DFT results

intermetallic YGa2 (space group P6/mmm, #191), at 4 GPa | r2SCAN | change in volume: -4.473 %
alpha-Ti, +3% biaxial strain in the (0001) plane, other dimensions held | PBEsol | mean distance to the nearest neighbour: 2.871 Å | shortest distance from Ti to its first shell of neighbours: 2.871 Å | longest distance from Ti to its first shell of neighbours: 2.988 Å